formula	space group	case	theory	remark	result
interstitial H near the a-Al2O3/a-In3GaZn2O8 interface	-	distance to interface 2 = 0.2 Å, in a-Al2O3, CN(O) = 1 at q = +1, CN(Ga) = 1 at q = -1	HSE06 hybrid DFT	one site in one model; one charge is only metastable; this method missed its lab check; includes rebonding	configuration-coordinate difference ΔQ between the +1 and -1 charge states 10.4 amu^½ Å
a free-standing (100) film of 6 cation layers cut from antipolar orthorhombic (Pbca) Hf0.5Zr0.5O2	-	indexed on a 10.0 × 5.2 × 5.1 Å cell, Hf and Zr in alternate planes, with 1 H2O taken up on each face per 27 Å² cell	r2SCAN+rVV10	this method missed its lab check	E_surf (mean of both faces, relative to the crystal and free H2O at 0 K) 1.01 J m⁻²; total-energy change on adsorption per H2O added to the pristine slab (negative if stabilizing) -2.034 eV
hydroxylated anatase TiO2(001), with 4.7 terminal OH per nm², after replacing 1.6 OH per nm² by Cl	-	1.28 nm² cell	HSE06//r2SCAN+rVV10	-	energy of the highest occupied electronic state in the slab's upper half, with the vacuum level at zero -9.16 eV; conduction band minimum of the slab's upper half relative to vacuum -5.26 eV
dried amorphous SiO2 surface exposing strained Si sites (free OH density 1.4 nm⁻²)	-	Mo(CO)6 adsorbed, surface cell area 1.45 nm²	r2SCAN+rVV10	one patch of a glass that a learned potential made; the slab has a lower form	change in the cell's dipole moment on adsorption (positive if its positive end points outward) -0.05 e Å; adsorption-energy ZPE correction 0.02 eV; entropy change on adsorption (harmonic approximation, 250 °C, 1 bar) -177 J/(mol K)
electron-impact ion-pair formation from gas-phase RuO3F giving RuO2F⁺ and O⁻	-	-	r2SCAN-D4//ωB97X-D3(BJ)	not checked against measurements; the double hybrid and the other functionals disagree; a ground state's spin is unsure	0 K thermochemical limit for the reaction 12.95 eV
amorphous phase of In-Ga-Zn-O with 3:1:1 cation stoichiometry	-	Ga atom (with a share of the trapped electrons; neighbours O at 1.92, 1.94 and 2.04 Å; nearest metal In at 2.76 Å; 1.43 Å from the defect) at an O vacancy holding one H (charge -1; as H on metal; the missing O was bonded to 3 In and 1 Ga; nearest metals Ga at 1.4 Å, In at 2.0 Å, In at 2.5 Å, In at 3.6 Å and Ga at 3.9 Å)	HSE06 on r2SCAN geometries	such values missed their lab check; a learned potential made the glass; metals trap two of the electrons, and in HSE06 such forms are almost never as stable as charge +1; the sign means little, as η is near 1	⁷¹Ga QCC (C_Q) 24.5 MHz; EFG asymmetry parameter η 0.88
gas-phase oxidative addition Ru(C2H5)Cp(CO) + CH3OH → RuH(C2H5)(CH3O)Cp(CO)	-	-	PW6B95-D3(BJ)//ωB97X-D3(BJ)	the same calculation in ωB97M-V missed its lab check on activation energies	activation enthalpy at 298 K relative to the separated reactants on the singlet surface 95.2 kJ mol⁻¹
slab model of the orthorhombic Pbcn ZrO2 (111) surface (free-standing, 4 cation layers)	-	indexing cell: 5.0 × 5.6 × 5.2 Å, adsorbates: none	r2SCAN+rVV10	not checked against measurements; the Pbcn crystal isn't quite a minimum; it may have no barrier to the lower form; only metastable	surface stress σ_s parallel to the 7.22 Å side of the cell (+ tensile, − compressive) 2.08 N/m; diagonal component of the surface stress tensor perpendicular to the 7.22 Å lattice vector (tension taken as positive) 1.66 N/m; absolute shear surface stress along the 7.22 Å lattice vector 0.34 N/m
Heusler Pd2ZrAl	Fm-3m	-	HSE06 hybrid DFT	not checked against measurements; the lattice has imaginary phonons at 295 K in one or more functionals	Sharvin conductance per unit area through the (001) plane 0.590 ×10¹⁵ S/m²; Sharvin conductance per unit area through the (110) plane 0.653 ×10¹⁵ S/m²; Sharvin conductance per unit area through the (111) plane 0.698 ×10¹⁵ S/m²; mean ballistic G/A, averaged over all planes 0.654 ×10¹⁵ S/m²
otherwise clean Si(001)-(2×1) surface	-	band of the bend of SnH bonded to three Si (2 modes per cell) at the reacting site before the step Cl* + H* → HCl(g) (at neighbouring atoms of two dimers in one row (Si-Cl and Sn-H)), 2.4 nm² surface cell	rev-vdW-DF2	not checked against measurements	I_IR per cell (E ⊥ surface) 0.2 km/mol
O2 adsorbed on Ru(0001) precovered with 0.6 cymene per nm²	-	1.59 nm² cell, cymene: p-cymene	rev-vdW-DF2	this method missed its lab check on clean surfaces; an adsorbed state may be short-lived	adsorption energy E_ads (negative = bound) -2.20 eV
splitting of chemisorbed CH3NH into adsorbed CH3N and a hydrogen adatom on Si-terminated MoSi2(112) with the tetragonal structure	-	-	rev-vdW-DF2	-	N-H bond length in the transition state (breaking bond) 1.57 angstrom; ν‡ (magnitude of the imaginary frequency, fixed slab) 1124 cm-1; net charge on the adsorbate at the saddle point (Bader partitioning) -1.23 e; ZPE difference between transition state and initial state -0.18 eV
dissociative electron ionisation of an isolated GeCl2(NH2)2 molecule into GeCl(NH2)2⁺, atomic chlorine and 2 outgoing electrons	-	-	PBE0-D3(BJ)//ωB97X-D3(BJ)	not checked against measurements	0 K thermochemical limit for the reaction 10.91 eV
the gas-phase dissociative ionization e⁻ + GeH2(NMe3) → GeH(NMe3)⁺ + H + 2 e⁻	-	-	ωB97M-V//ωB97X-D3(BJ)	not checked against measurements	0 K thermochemical limit for the reaction 8.94 eV
amorphous Ga-Zn oxide (Ga:Zn = 1:2)	-	O atom (bonded to 1 Ga and 3 Zn; 2.95 Å from the defect) at interstitial H (charge -1; as H on metal; nearest metals Zn at 1.6 Å, Zn at 1.7 Å, Zn at 2.9 Å, Ga at 3.0 Å and Zn at 3.2 Å)	r2SCAN meta-GGA	not checked against measurements; a learned potential made the glass; usually not the lowest form at this charge; without the cell's charged background, about 0.2 eV higher per unit of positive charge; with the core hole its sign may differ	initial-state O 1s core-level binding energy shift relative to the O average in the defect-free film 0.22 eV; initial-state ΔBE(O 1s) vs. the same atom without the defect -0.19 eV
Ta(CH3)3Cl2* → Ta(CH3)3Cl* + Cl* on the Al-terminated Al3Ta(110) surface	-	-	RPBE//rev-vdW-DF2	this method puts whole depositions too far uphill; an adsorbed state has a lower form, perhaps behind a barrier	surface reaction energy ΔE, each adsorbate in its own cell -1.04 eV
NbSi2	P6422	(11-21) surface, outer planes as cut: NbSi/Si/Si/NbSi at depths of 0.0/0.1/1.5/1.6 Å	r2SCAN+rVV10//rev-vdW-DF2	not checked against measurements	E_surf 2.81 J m⁻²
monoclinic gallium oxide	-	V_Ga-Al_Ga pair, charge -1, spin 1, on the Ga site with 4 O at a mean 1.84 Å and the Ga site with 4 O at a mean 1.84 Å, about C2h symmetry, nucleus: Ga with 4 O at 1.82 to 1.86 Å, 4.28 Å from the atom with the most spin, mean of 2 alike	HSE06 hybrid DFT	the isotropic part lacks core polarization	⁶⁹Ga A-tensor eigenvalue of least magnitude -1.62 MHz; ⁶⁹Ga principal hyperfine coupling constant (second largest in magnitude) -2.13 MHz; principal value of A(⁶⁹Ga) with the greatest magnitude -2.22 MHz
zinc-blende SiGe	F-43m	V_Si-Ga_Si pair, chemically ordered alloy, total spin moment of 0 μ_B in the +1 charge state and 1 μ_B in the 0 charge state	r2SCAN meta-GGA	the same atoms are lower as another defect; one charge would lose its carrier to a band; this method missed its lab check	(0/+1) defect level above the top of the valence band -0.07 eV; (0/+1) defect level below the bottom of the conduction band 0.84 eV
Si–N bond-breaking reaction between HF and Si(NH2)2F-NHSiH3 (silicon nitride in the cluster approximation) under aqueous conditions	-	explicit solvation by 2 further H2O, 1 mol dm⁻³ etchant, by an associative mechanism	LC-ωPBE-D3(BJ)/SMD//B3LYP-D4	this method missed its lab check; in ωB97M-V/SMD it lies below a neighboring minimum, so is no barrier from that side	Gibbs free energy of the first transition state (Si-F bond formation) relative to the separated reactants at 25 °C 22.9 kJ mol⁻¹; Gibbs free energy of TS3 (H transfer) relative to the separated reactants at 25 °C -36.8 kJ mol⁻¹
the first transition state in the aqueous oxidation of the Ge-Ge bond of Ge(GeH3)(OH)2-GeH3 (a cluster model of germanium) by peracetic acid	-	3 further explicit waters, etchant at 1 mol/L, multistep oxidation; at this point: Ge-O forms and 2 H transfers	ωB97M-V/SMD//B3LYP-D4	-	Wiberg bond order between the central Ge and the leaving Ge 0.93; charge of the central Ge in Knizia's intrinsic atomic orbital scheme 0.90 e; partial charge on the leaving germanium from intrinsic atomic orbital analysis 0.27 e; WBI of the forming Ge–O bond 0.09
third intermediate in the aqueous cleavage of the Si-O bond of Si(OSiH3)(OH)2-OSiH3 (a cluster model of SiO2) by water (helped by HF)	-	3 further explicit waters, etchant at 1 mol/L, associative path; at this point: adduct	B3LYP-D4/C-PCM	-	distance between the central Si and the leaving O 1.945 angstrom
NiSi2 growth by thermal ALD on the silicon-terminated (111) surface of NiSi2 with Ni(C3H5)(C5H5) as the first precursor and SiH3N(CH3)2 as the second	-	doses: 10 Pa for 2 s then 100 Pa for 10 s, with 5 s purges	a mean-field microkinetic model on rev-vdW-DF2 (worse than guessing on published processes)	this model missed its lab check; growth from the precursor alone may be false; the model has no sink for the precursor's carbon, so any that stays limits growth; rests on which adsorbates are assumed to crowd each other; the precursor may go on decomposing, so the real window may end far lower; the film may be impure	lower limit of the ALD temperature window (scanned from 50 to 400 °C) 225 °C
gaseous Hf(OSi(OH)(OSiH3)2)(CH3)Cp2	-	-	ωB97X-D3(BJ)	-	μ_tot 2.12 D